compound & space group & case & theory & result \\
\hline
(0 0 1)-oriented monoclinic PdSeS surface & P2$_{1}$/c, no. 14 & slab thickness = 5.8 Å & PBEsol & average nearest-neighbor distance ⟨d$_{NN}$⟩ 2.261 Å; vertical distance between the film's topmost and bottommost nuclei 4.759 Å; minimum interatomic distance 2.107 Å \\
(0 0 1)-oriented rocksalt columbium carbide surface & Fm$\bar{3}$m, no. 225 & slab thickness = 11.1 Å & PBEsol & average nearest-neighbor distance ⟨d$_{NN}$⟩ 2.167 Å; vertical distance between the film's topmost and bottommost nuclei 9.002 Å; minimum interatomic distance 2.087 Å \\
Co & - & (111) film, about 8 Å thick, with Ni for the outermost Co & PBE & average nearest-neighbor distance ⟨d$_{NN}$⟩ 2.465 Å; thickness between the outermost atoms 6.003 Å; distance from a substituted site to the nearest host atom in the film 2.466 Å \\
K (elemental potassium) & - & slab model of the (110) surface, thickness ~11 Å, Pb replacing the outermost K atoms & PBE & average nearest-neighbor distance ⟨d$_{NN}$⟩ 3.279 Å; thickness between the outermost atoms 3.940 Å; distance from a substituted site to the nearest host atom in the film 3.279 Å \\
CsCl-type CsI & Pm-3m & (110) surface, 13.2 Å film & PBE & average nearest-neighbor distance ⟨d$_{NN}$⟩ 3.985 Å; vertical distance between the film's topmost and bottommost nuclei 9.877 Å; minimum interatomic distance 3.963 Å \\
NiCoFe & - & slab model of the (001) surface, thickness ≈ 12 Å, indices referred to the ordered cell, Pd substituted for the outermost Fe & PBE & average nearest-neighbor distance ⟨d$_{NN}$⟩ 2.444 Å; thickness between the outermost atoms 10.94 Å; distance from a substituted site to the nearest host atom in the film 2.535 Å \\
(1 1 0)-oriented tetragonal Mo$_{5}$As$_{4}$ surface & I4/m, no. 87 & slab thickness = 13.5 Å & PBEsol & average nearest-neighbor distance ⟨d$_{NN}$⟩ 2.508 Å; vertical distance between the film's topmost and bottommost nuclei 11.56 Å; minimum interatomic distance 2.472 Å \\
(1 0 0)-oriented tetragonal ZnTl$_{2}$GeSe$_{4}$ surface & I$\bar{4}$2m, no. 121 & slab thickness = 4.0 Å & PBEsol & average nearest-neighbor distance ⟨d$_{NN}$⟩ 2.600 Å; vertical distance between the film's topmost and bottommost nuclei 2.531 Å; minimum interatomic distance 2.384 Å \\
YGa2 & - & (11-20) film, about 8 Å thick, with Si for the outermost Ga & PBE & average nearest-neighbor distance ⟨d$_{NN}$⟩ 2.679 Å; thickness between the outermost atoms 6.472 Å; distance from a substituted site to the nearest host atom in the film 2.455 Å \\
(0 1 0)-oriented orthorhombic W$_{3}$GeSi$_{5}$ surface & Fmm2, no. 42 & slab thickness = 20.5 Å & PBEsol & average nearest-neighbor distance ⟨d$_{NN}$⟩ 2.558 Å; vertical distance between the film's topmost and bottommost nuclei 18.39 Å; minimum interatomic distance 2.495 Å \\
(0 0 1)-oriented orthorhombic PtHfSi surface & Pnma, no. 62 & slab thickness = 11.3 Å & PBEsol & average nearest-neighbor distance ⟨d$_{NN}$⟩ 2.537 Å; vertical distance between the film's topmost and bottommost nuclei 9.855 Å; minimum interatomic distance 2.422 Å \\
(0 1 0)-oriented orthorhombic Nb$_{2}$AsP surface & Imm2, no. 44 & slab thickness = 5.1 Å & PBEsol & average nearest-neighbor distance ⟨d$_{NN}$⟩ 2.497 Å; vertical distance between the film's topmost and bottommost nuclei 3.399 Å; minimum interatomic distance 2.444 Å \\